Computed values

- Ti3MoPt in Cmcm, no. 63: DFT-PBEsol enthalpy of formation -0.55 eV atom⁻¹
- Ba4Mg3ZnGe4 in Imm2, no. 44: DFT-r2SCAN average distance from Mg to its 3 nearest neighbors 2.702 Å
- BaSrCu in P1, no. 1: DFT-PBEsol unit cell dimension a 4.321 Å, lattice parameter b 7.436 Å, cell length c 8.032 Å
- CsLiI2 in P4/nmm, no. 129: DFT-HSE06 calculated minimum vertical band gap 4.869 eV
- Ni8N in Fm-3m, (111) surface, 4.1 Å film: r²SCAN+rVV10 density of states within about 0.2 eV of the Fermi energy 1.199 states/eV per atom
- BaMg5Pt2 in Immm, no. 71: DFT (LDA) calculated VBM–CBM gap 0.00 eV
- NiCu3 in P4/mmm, no. 123: DFT-r2SCAN volume 11.1 Å3/atom
- MgSc2VO6 in P1, no. 1, neutral oxygen vacancy (site 1 of 6), 30-atom supercell: DFT-HSE06 calculated largest eigenvalue gap in the neighborhood of the Fermi level 2.168 eV, calculated energy separation between the highest filled and lowest empty states 2.168 eV, net spin magnetization integrated over the cell 5 μB, largest single-site spin moment (m_max) 1.605 μB
- TiCo2P2 in P-3m1, no. 164, iron dopant on a cobalt site, 25% Fe-doped: DFT (LDA) density of states within about 0.4 eV of the Fermi energy 0.805 states/eV per atom
- Pt5Cu4 in I4/mmm, no. 139: MACE-MPA-0 (machine-learned potential) volume 14.1 Å3/atom
- full-Heusler NbNi2Ga, (110) surface, film 4.2 angstroms in thickness: DFT-r2SCAN density of states within about 0.2 eV of the Fermi energy 0.695 states/eV per atom
- TiGa in I41/amd, no. 141, (001) surface, film 4.8 angstroms in thickness: DFT-HSE06 E_vac − E_F 4.01 eV
- MgB2F8 in C2/m, no. 12: rVV10 enthalpy of formation -3.13 eV atom⁻¹
- Na3Ca2TaO6 in Fddd, no. 70: DFT-r2SCAN enthalpy of formation -2.77 eV atom⁻¹
- FeRuCo4Ga8 in P4/mmm, no. 123: DFT-r2SCAN (remark: doubtful: two programs disagree under PBEsol) density of states within about 0.4 eV of the Fermi energy 0.357 states/eV per atom, largest single-site spin moment (m_max) 1.896 μB
- Sc2FeAg in P4/mmm, no. 123: PBEsol+DMFT max. long-lived d moment (PM state) 0.167 μB, largest instantaneous d-shell magnetic moment 1.678 μB, quasiparticle mass renormalisation 1.123
- InAl5N5As in P3m1, no. 156, carbon dopant on a nitrogen site (site 1 of 5), 1/15 substitution: DFT-r2SCAN density of states within about 0.4 eV of the Fermi energy 0.059 states/eV per atom
- Pd8Se7S in P1, no. 1: PET-MAD-S 1.6 (machine-learned potential) G_Hill 23.54 GPa, Young's modulus (Voigt–Reuss–Hill average) 65.79 GPa, frequency of the highest optical mode at Γ in the computed cell 339.8 1/cm, ΔE_mix vs. P42/m PdSe and P42/m PdS 2.721 meV/atom, ν (Hill average) 0.397, aggregate compressional wave velocity V_P 4.256 km/s
- Mo3S3Se2Te in P1, neutral Mo vacancy (next to 2 S, 2 Se and 2 Te), 36-atom cell: HSE06+D3(BJ) calculated energy separation between the highest filled and lowest empty states 0.365 eV, net spin magnetization integrated over the cell 2 μB, largest single-site spin moment (m_max) 0.366 μB
- In2Ga2P3As, (11-20) film, about 10 Å thick (on the ordered crystal's own axes), with N for the outermost As: DFT-PBEsol calculated VBM–CBM gap 1.09 eV
- CrPd6Sn in P4/mmm, no. 123: DFT-r2SCAN unit cell dimension a 3.960 Å, cell length c 7.851 Å
- NiAg2Cu2Al5 in Cm, no. 8: DFT-PBEsol volume 14.8 Å3/atom
- L12 TiAl3 in Pm-3m, no. 221: BLYP density of states within about 0.2 eV of the Fermi energy 0.584 states/eV per atom, Fermi velocity averaged over the Fermi surface 5.137 10⁵ m/s
- NaLiMn2Cl6 in R3, no. 146: r²SCAN+rVV10 enthalpy of formation -1.86 eV atom⁻¹